First-principles data

ordered Ge0.3Si0.7 (#44) (ε_biax = -0.8% in the (001) plane) was studied in GFN1-xTB (tight binding), where its calculated band gap equals 0.3 eV. When Ge0.3Si0.7 (alloy, amorphous) is measured, the optical gap is 1.55 eV (film, hydrogenated (a-Si1-xGex:H), glow discharge).